First-principles data

- melt-quenched amorphous Zn–Si–Hf–O (30.4 at.% Zn, 10 at.% Si, 3 at.% Hf and 56.5 at.% O): r2SCAN (remark: a learned potential made the glass) static dielectric constant 10.4
- amorphous Sn30Ga29In29Zn12 oxide: r2SCAN (remark: a learned potential made the glass) static dielectric constant 15.5
- melt-quenched amorphous In–Mg–O (38.1 at.% In, 2.4 at.% Mg and 59.5 at.% O): r2SCAN (remark: a learned potential made the glass) static dielectric constant 15.0
- melt-quenched amorphous Si–Mg–B–O (15.1 at.% Si, 14.3 at.% Mg, 10.4 at.% B and 60.2 at.% O): r2SCAN (remark: a learned potential made the glass) static dielectric constant 5.93
- melt-quenched amorphous Hf–Zr–O–N (18 at.% Hf, 18 at.% Zr, 48 at.% O and 16 at.% N): r2SCAN (remark: a learned potential made the glass) static dielectric constant 25.3
- melt-quenched amorphous Ge–La–Te–O (24.2 at.% Ge, 1.7 at.% La, 7.7 at.% Te and 66.4 at.% O): r2SCAN (remark: a learned potential made the glass) static dielectric constant 9.13
- melt-quenched amorphous Ta–Zr–O (18.5 at.% Ta, 11.8 at.% Zr and 69.7 at.% O): r2SCAN (remark: a learned potential made the glass) static dielectric constant 20.5
- melt-quenched amorphous Hf–Zr–Ti–O (13.7 at.% Hf, 11.7 at.% Zr, 8 at.% Ti and 66.7 at.% O): r2SCAN (remark: a learned potential made the glass) static dielectric constant 22.8
- amorphous Ta61Si39 oxide: r2SCAN (remark: a learned potential made the glass) static dielectric constant 10.2
- melt-quenched amorphous In–Ge–W–O (19.2 at.% In, 8.6 at.% Ge, 6.5 at.% W and 65.6 at.% O): r2SCAN (remark: a learned potential made the glass) static dielectric constant 12.7
- melt-quenched amorphous In–Ge–Sn–O (23.9 at.% In, 8.6 at.% Ge, 4.9 at.% Sn and 62.7 at.% O): r2SCAN (remark: a learned potential made the glass) static dielectric constant 13.9
- amorphous Al72Si13Ti8Hf7 oxide: r2SCAN (remark: a learned potential made the glass) static dielectric constant 9.46
- melt-quenched amorphous Si–Al–Zr–O (17.5 at.% Si, 10.2 at.% Al, 7.4 at.% Zr and 65 at.% O): r2SCAN (remark: a learned potential made the glass) static dielectric constant 7.88
- melt-quenched amorphous Ge–Zr–Ti–O (17.3 at.% Ge, 10 at.% Zr, 6 at.% Ti and 66.7 at.% O): r2SCAN (remark: a learned potential made the glass) static dielectric constant 12.8
- melt-quenched amorphous Hf–Si–Mg–Al–O (15.8 at.% Hf, 12.7 at.% Si, 4.6 at.% Mg, 2.1 at.% Al and 64.8 at.% O): r2SCAN (remark: a learned potential made the glass) static dielectric constant 11.4
- melt-quenched amorphous GeSbTeS (atomic ratio Ge:Sb:Te:S = 14:19:36:31): r2SCAN (remark: a learned potential made the glass) static dielectric constant 19.2